Computed values

Crystal & Symmetry & System & Functional & Remark & Density of states within about 0.4 eV of the Fermi level [states/eV per atom] \\
\hline
tetragonal LaCu2Sn2 & P4/nmm & - & WC & - & 0.373 \\
cubic Mg3Ru2 & P4132 & - & DFT-PBE & - & 0.510 \\
monoclinic Ni2Al5 & C2/m & neutral Al on the Ni site, 28-atom cell & DFT-PBEsol & - & 0.336 \\
cubic AuCdSb & F-43m & - & DFT (LDA) & doubtful & 0.350 \\
monoclinic Sn3N2P2 & P21/m & P-site C (5-fold site), 1 in 8 & DFT-PBEsol & doubtful & 0.132 \\
trigonal Pt3TeSe5 & P3m1 & neutral Se vacancy (site 5 of 5), 36-atom cell & DFT-r2SCAN & - & 0.286 \\
orthorhombic Mo3WSi8 & Immm & - & DFT-PBE & - & 0.130 \\
Cu3Sn & P63/mmc & Sb substituting for Sn, 1 in 6 & DFT-PBEsol & - & 0.256 \\
tetragonal RuNi2AgAl4 & P4/mmm & neutral Ni on the Ag site, 32-atom cell & DFT-PBEsol & - & 0.447 \\
HfMoCN & P3m1 & Na substituting for Hf, 1 in 9 & DFT-r2SCAN & - & 0.310 \\
NbMo3S7Se & P3m1 & neutral Nb-on-Mo antisite (site 2 of 3), 36-atom cell & PBE+D3(BJ) & doubtful & 0.281 \\
Ti2Ta2Si3Ge & Pm & As substituting for Ge, 1 in 4 & DFT-PBE & - & 0.579 \\
trigonal SnP & P-3m1 & - & DFT-PBE & - & 0.217 \\
TaNbP2 & Cm & neutral H interstitial, 36-atom cell & DFT-PBE & - & 0.221 \\
IrO2 & P42/mnm & Al substituting for Ir, 1 in 8 & DFT (LDA) & - & 0.447 \\
Hf6Ta2TeSSe14 & - & neutral Hf vacancy (site 4 of 4) in a sheet, 24-atom cell & DFT-PBEsol & - & 0.285 \\